Simulation summary

## unsupported (010) nanosheet comprising 6 cationic layers of antipolar Pbca-HfO<sub>2</sub>, indexed on a 10.0 × 5.2 × 5.0 Å cell, at +1.5% biaxial strain, bare
r²SCAN+rVV10 results
remark: the same calculation in HSE06 missed its lab check; the k-mesh can miss a band edge
E<sub>vac</sub> − E<sub>VBM</sub>(bulk) averaged over both surfaces: 8.56 eV

## HI on Si(111) terminated by one H atom per surface Si atom, coverage 0.87 per nm², intact
rev-vdW-DF2//r²SCAN+rVV10 results
remark: not checked against measurements
E<sub>ad</sub> (negative values indicate attraction to the surface): -0.15 eV

## [Co(NH<sub>3</sub>)<sub>2</sub>(H<sub>2</sub>O)<sub>4</sub>]3+ cation in aqueous media, octahedral, singlet
B3LYP-D4/C-PCM with 12 explicit outer waters results
mean length of the Co–ammine bonds: 1.935 angstrom
mean Co–O(H2O) bond length: 1.946 angstrom
n<sub>HB</sub> donated to outer-shell waters: 12
n<sub>HB</sub> accepted from outer-shell waters: 2

## non-crystalline Si<sub>3</sub>N<sub>4</sub> with 4.3 surface NH<sub>2</sub> and 4.3 surface NH per square nanometer, (ethylcyclopentadienyl)(pyrrolyl)ruthenium adsorbed, 1.16 nm² cell, gas at 10 Pa
transition-state theory on ωB97M-V//r²SCAN+rVV10 results
remark: not checked against measurements; one patch of a glass that a learned potential made; the slab has a lower form
log10 θ<sub>eq</sub> of the intact molecule at 250 °C, neglecting reactions: -4.7